r²SCAN gives 1/2[1-10](111) slip in CdTe (F-43m) (on the shuffle plane) (remark: not checked against measurements) a unstable stacking fault energy (relaxed only along the normal) of 485 mJ/m², a fraction of the slip at the energy's maximum (relaxed only along the normal) of 0.5 and a greatest restoring stress (relaxed only along the normal) of 3.57 GPa. harmonic transition-state theory on rev-vdW-DF2 predicts that the reaction NiCp2* → Ni(cyclo[CCHCHCHCH])(Cp)* + H* on Ni-terminated δ-Ni2Si(100) (axes b < a < c) (remark: this method missed its lab check on barriers) has a log10 of the forward rate constant in s⁻¹ (200 °C) of 4.0, a log10 of the forward rate constant in s⁻¹ (300 °C) of 5.6, a log10 of the forward rate constant in s⁻¹ (400 °C) of 6.8, a log10 of the backward rate constant in s⁻¹ (300 °C, per site at unit coverages) of -15.5 and a log10 of the reaction probability per collision from the gas (300 °C) of 0.0. LAK on r²SCAN geometries predicts that a Ga atom (neighbours O at 1.77, 1.80 and 1.81 Å; nearest metal Ga at 2.83 Å; 2.32 Å from the defect) at an O vacancy (charge +2; the missing O was bonded to 2 Ga and 1 Zn; nearest metals Ga at 2.3 Å, Zn at 2.7 Å, Ga at 3.2 Å, Ga at 3.4 Å and Zn at 3.5 Å) in amorphous In-Ga-Zn oxide (In:Ga:Zn = 1:3:2) (remark: such values missed their lab check; a learned potential made the glass) has a quadrupole coupling C_Q of ⁷¹Ga of 63.5 MHz and a field-gradient asymmetry η of 0.21. scalar-relativistic CCSD(T) predicts that the Nb–Xe pair (neutral atoms, isolated) (most stable electronic state found, E = 0 for the dissociated atoms) (remark: not checked against measurements) has an interaction energy (0.8 Å apart) of 645.5 eV, an interaction energy (0.9 Å apart) of 415.9 eV, an interaction energy (1 Å apart) of 278.0 eV, an interaction energy (1.1 Å apart) of 189.3 eV, an interaction energy (1.2 Å apart) of 130.2 eV and an interaction energy (1.3 Å apart) of 90.50 eV.